With PET-OMAD-S (machine-learned potential), we obtain for Mg2ZnBN3 (I4/mmm) an elastic constant C44 of 35.04 GPa, a Poisson's ratio (Hill average) of 0.307, a longitudinal speed of sound in a polycrystal of 7.197 km/s, a transverse speed of sound in a polycrystal of 3.797 km/s and an elastic Debye temperature of 577.6 K.
With PET-OMat-S (machine-learned potential), we obtain for rhombohedral AgCu<sub>2</sub>In<sub>4</sub> (R-3m) an elastic constant C44 of 22.11 GPa, a Poisson's ratio (Hill average) of 0.354, a longitudinal speed of sound in a polycrystal of 3.202 km/s, a transverse speed of sound in a polycrystal of 1.523 km/s and an elastic Debye temperature of 183.0 K.
Calculations on PtCo4In (P-6m2) with MACE-MPA-0 (machine-learned potential) yield an elastic constant C44 of 20.76 GPa and a Poisson's ratio (Hill average) of 0.432.
With MACE-MPA-0 (machine-learned potential), we obtain for tetragonal Pt<sub>2</sub>Pd<sub>3</sub> (I4/mmm) an elastic constant C44 of 82.63 GPa, a Poisson's ratio (Hill average) of 0.362, a longitudinal speed of sound in a polycrystal of 4.204 km/s, a transverse speed of sound in a polycrystal of 1.956 km/s and an elastic Debye temperature of 263.3 K.
Calculations on KHfTe2 (R3m) with PET-OMat-S (machine-learned potential) yield an elastic constant C44 of 19.57 GPa, a Poisson's ratio (Hill average) of 0.267, a longitudinal speed of sound in a polycrystal of 3.028 km/s, a transverse speed of sound in a polycrystal of 1.708 km/s and an elastic Debye temperature of 178.9 K.
With MACE-MPA-0 (machine-learned potential), we obtain for rhombohedral KIrSe<sub>2</sub> (R-3m) (on the lattice of KIrS2) an elastic constant C44 of 44.37 GPa, a Poisson's ratio (Hill average) of 0.345, a longitudinal speed of sound in a polycrystal of 4.354 km/s, a transverse speed of sound in a polycrystal of 2.120 km/s and an elastic Debye temperature of 258.0 K.
With Stillinger-Weber (force field), we obtain for tetragonal ordered ZnSe<sub>0.2</sub>Te<sub>0.8</sub> (I-4) an elastic constant C44 of 28.15 GPa, a Poisson's ratio (Hill average) of 0.324, a longitudinal speed of sound in a polycrystal of 4.109 km/s, a transverse speed of sound in a polycrystal of 2.095 km/s and an elastic Debye temperature of 232.5 K.
Calculations on CaTcF6 (P312) with PET-MAD-S 1.6 (machine-learned potential) yield an elastic constant C44 of 30.40 GPa, a Poisson's ratio (Hill average) of 0.328, a longitudinal speed of sound in a polycrystal of 3.812 km/s, a transverse speed of sound in a polycrystal of 1.928 km/s and an elastic Debye temperature of 263.5 K.